[r2SCAN+rVV10] wurtzite Al0.67Sc0.33N containing 4.17 at.% indium relative to total cations, σ = 0, single SQS configuration, Al30Sc16In2N48 (remark: not checked against measurements): a-axis lattice constant = 3.278 angstrom, lattice constant c = 5.030 angstrom
[LDA] wurtzite ZnO:Si with 2.08% cation-site substitution and 2.08% of cation sites vacant for charge compensation, σ = 0, single SQS configuration, Zn46SiO48 (remark: not checked against measurements): a-axis lattice constant = 3.186 angstrom, lattice constant c = 5.141 angstrom
[PBEsol] Y-doped polar orthorhombic ZrO2 (Pca2₁) with Y on 6.25% of cation sites and charge-compensating vacancies on 1.56% of O sites, (001) film, +2% epitaxial strain, one Zr30Y2O63 SQS supercell (remark: not checked against measurements): a-axis lattice constant = 5.371 angstrom, cell length b = 5.167 angstrom, lattice constant c = 5.037 angstrom
[r2SCAN+rVV10] CaTiO3 in the perovskite structure with 1 Mg and 2 La substituting for Ti and Ca, respectively, per 8 f.u., most stable configuration found, fully relaxed, P1 symmetry, pseudocubic a ≤ b ≤ c (remark: not checked against measurements): a-axis lattice constant = 3.837 angstrom, unit-cell dimension b = 3.847 angstrom, lattice parameter c = 3.855 angstrom, volume per f.u. = 56.90 Å³
[r2SCAN+rVV10] Mg/Hf co-substituted wurtzite Al0.75Sc0.25N with cation-site fractions of 2.08% Mg and 2.08% Hf, σ = 0, single SQS configuration, Al34Sc12HfMgN48 (remark: not checked against measurements): a-axis lattice constant = 3.235 angstrom, lattice constant c = 5.009 angstrom
[r2SCAN] polar orthorhombic (Pca21) ZrO2 with Y on 3.12% of the cation sites, Sc on 3.12% of the cation sites and compensating vacancies on 1.56% of the O sites, stress-free, one quasi-random Zr30YScO63 cell (remark: not checked against measurements): a-axis lattice constant = 5.286 angstrom, cell length b = 5.081 angstrom, lattice constant c = 5.118 angstrom
[PBEsol] wurtzite AlN with Zn on 16.7% of the cation sites and Si on 16.7% of the cation sites, (0001) film at +3% biaxial strain, one quasi-random Al32Zn8Si8N48 cell (remark: not checked against measurements): a-axis lattice constant = 3.198 angstrom, lattice constant c = 4.914 angstrom
[LDA] erbium-doped AlN, rocksalt phase, doping level 25% of cation sites, σ = 0, single SQS configuration, Al36Er12N48 (remark: not checked against measurements): a-axis lattice constant = 4.266 angstrom
[r2SCAN] HfO2 in space group Pca2₁ (No. 29), (101) epitaxial film, in-plane biaxial strain -1% (remark: not checked against measurements): a-axis lattice constant = 5.244 angstrom, cell length b = 4.980 angstrom, lattice constant c = 5.056 angstrom
[r2SCAN+rVV10] zincblende GaN with 4.17% Gd cation substitution, σ = 0, single SQS configuration, Ga46Gd2N48 (remark: not checked against measurements): a-axis lattice constant = 4.523 angstrom
[r2SCAN] wurtzite AlN containing 16.7 at.% scandium relative to total cations, (0001) film, -3% epitaxial strain, one Al40Sc8N48 SQS supercell (remark: not checked against measurements): a-axis lattice constant = 3.088 angstrom, lattice constant c = 5.125 angstrom
[LDA] perovskite-type SrHfO3, epitaxial (111) film, +2% in-plane biaxial strain, P21/c symmetry, axes apc ≤ bpc ≤ cpc (remark: not checked against measurements): a-axis lattice constant = 4.066 angstrom, unit-cell dimension b = 4.066 angstrom, lattice parameter c = 4.073 angstrom, volume per f.u. = 67.28 Å³, average cation–anion–cation bond angle between linked octahedra = 156.3 °, maximum lattice angle deviation from 90° = 1.5 °